First-principles data

chlorinated monoclinic HfO2(-111), with 2.3 terminal Cl and 6.9 bridging Cl per nm², etch step *HfCl3 + *O + HF(g) + HF(g) → *HfCl3-F + *O-H + HF(g) (HF splitting its H-F bond over HfCl3 and O, with a second HF as the proton's relay), 1.31 nm² cell by transition-state theory on rev-vdW-DF2//r²SCAN+rVV10 (remark: not checked against measurements; includes the strain of a crowded layer) → log10 of the surface reaction rate constant in s⁻¹ at 25 °C, from the adsorbed state -5.5, log10 of the surface reaction rate constant in s⁻¹ at 250 °C, from the adsorbed state 1.3, log10 of the surface reaction rate constant in s⁻¹ at 600 °C, from the adsorbed state 4.9
reaction Ni(iPr-amd)2* → Ni(CH3CH(CH3)NC(CH3)NC(CH3)CH3)(iPr-amd)* + H* on Al/Ni-terminated NiAl(110) precovered with 21.9 Ni per nm², 1.64 nm² cell, iPr-amd: N,N'-diisopropylacetamidinate by harmonic transition-state theory on RPBE//rev-vdW-DF2 (remark: may include the slab's own magnetism; the barrier may be far too high, as the path may not begin at the reactant's lowest pose; the surface itself rearranges; may be too fast, as any rise to the separated fragments isn't counted) → 200 °C forward rate constant, log10(k/s⁻¹) -4.2, 300 °C forward rate constant, log10(k/s⁻¹) -1.4, 400 °C forward rate constant, log10(k/s⁻¹) 0.6
3C-silicon carbide in F-43m, point defect P_Si, charge state +1 by DFT (r2SCAN) → on-site IFC of P (isotropic) 30.5 eV/Å²
wurtzite aluminum nitride, point defect O_N, charge 0, spin 1/2, about Cs symmetry, nucleus: Al with 4 N at 1.87 to 1.91 Å, 3.11 Å from the atom with the most spin, mean of 2 alike by DD-PBE0 on HSE06 geometries (remark: this charge is never the stable one) → ²⁷Al quadrupolar coupling constant 1.99 MHz, spin density integrated over the atom's Voronoi cell 0.011 electrons
gaseous ZrCl3⁻, singlet, anion of: zirconium trichloride by PBE0-D3(BJ)//ωB97X-D3(BJ) (remark: a ground state's spin is unsure) → ΔE_elec(triplet − singlet) -0.02 eV
Pt2Al3 in P-3m1, (0001) single crystal, transport along [11-20], fully diffuse surface scattering (p = 0) by r²SCAN + a Boltzmann size-effect model (remark: not checked against measurements; its bulk resistivity comes from a calculation that missed its lab check) → resistivity of a 5 nm wide square wire at 295 K 28.5 μΩ cm, resistivity of a 10 nm wide square wire at 295 K 17.2 μΩ cm, resistivity of a 20 nm wide square wire at 295 K 11.2 μΩ cm
atomic F on the Al-terminated γ-TiAl(110) surface, indices of the four-atom cell, 1.5 F atoms/nm², most stable site by RPBE on rescaled rev-vdW-DF2 geometries (remark: the same calculation in rev-vdW-DF2 missed its lab check on pure metals) → adsorption energy (F taken from gaseous HF minus ½ H2, negative if exothermic) -1.28 eV
a-InGaZnO4, O atom (of a hydroxyl; neighbours In at 2.19 Å (which has 6 O), In at 2.21 Å (5 O), In at 2.30 Å (5 O); H at 0.971 Å; 0.97 Å from the defect) at an O vacancy holding two H (charge +2; as one H on metal and a hydroxyl; the missing O was bonded to 2 Ga and 1 Zn; nearest metals Ga at 2.0 Å, Zn at 2.1 Å, Ga at 2.5 Å, Ga at 3.1 Å and In at 3.4 Å) by DFT (r2SCAN) (remark: such values missed their lab check; a learned potential made the glass) → ¹⁷O QCC (C_Q) -5.65 MHz, EFG asymmetry parameter η 0.37
amorphous Si3N4 with 4.3 NH2 and 4.3 NH per nm², reaction [C7H5O2]* + MoCl5 → Cl* + [C7H5O2]MoCl4 at a full inhibitor layer of benzoic acid (bound by PhCOOH + NH2* → C7H5O2* + NH3; 4.3 per nm²), less one molecule per cell,, 1.16 nm² cell, gas at 10 Pa by transition-state theory on optB88-vdW//r²SCAN+rVV10 (remark: not checked against measurements; its edge-sharing tetrahedra may be unusually reactive; one patch of a glass that a learned potential made; the slab has a lower form; with estimated vibrations) → common logarithm of the forward reaction rate coefficient (per second, from the adsorbed state) at 400 °C -4.9
θ-TaN(0001), with a full layer of NH in the places of the next N, surface Ta atom (bonded to 6 N; 1.2 Å below the surface's top heavy atom; one of 12 alike) by r²SCAN on r²SCAN+rVV10 geometries (remark: an idealized termination) → ground-state q_Bader(Ta) 1.82 e, Ta Bader charge (core-hole state, incl. hole charge) 1.29 e
clean W(110), surface W atom (bonded to 10 W, and to C and Al of the adsorbate; 0.1 Å above the adsorbate-free surface's top heavy atom) beside reacted AlMe2Cl (split into C2H6Al (on W) and Cl (on W)), θ = 0.88 nm⁻² by r²SCAN ΔSCF on r²SCAN+rVV10 geometries (remark: its lab check passed, but had no case like this; other products may be lower) → Fermi-referenced W 4f7/2 XPS binding energy calibrated to a single measured peak 31.25 eV, W 4f7/2 binding energy shift relative to the substrate peak -0.14 eV, W 4f7/2 core-level shift excluding final-state screening, relative to the same line of the substrate 0.03 eV, screening component of the substrate-referenced tungsten 4f7/2 binding-energy shift -0.17 eV
F/NiSi2(111) adlayer system with atomic F on the Si termination, slab area 1.15 × 10⁻¹⁴ cm² per cell by optB88-vdW//rev-vdW-DF2 (remark: not checked against measurements; the surface itself rearranges; may be far too high, as forms that rebuild the surface were set aside) → E_f per adsorbate at 10.4 nm⁻² (average, referenced to F2(g)) -3.98 eV, E_f per adsorbate at 13.0 nm⁻² (average, referenced to F2(g)) -3.93 eV, E_f per adsorbate at 16.5 nm⁻² (average, referenced to F2(g)) -3.89 eV, E_f per adsorbate at 17.4 nm⁻² (average, referenced to F2(g)) -3.86 eV, E_f per adsorbate at 18.2 nm⁻² (average, referenced to F2(g)) -3.87 eV